Simulation summary

HISS run on Ag2CuAu (space group No. 123) (remark: doubtful: the cell and its end members may not have kept one structure) finished: enthalpy of mixing ΔH_mix from the Pm-3m end members AuCu3 and AuAg3 = 44.91 meV/atom
HSE run on AgCu2Au (space group No. 123) (remark: doubtful: the cell and its end members may not have kept one structure) finished: enthalpy of mixing ΔH_mix from the Pm-3m end members AuCu3 and AuAg3 = 40.38 meV/atom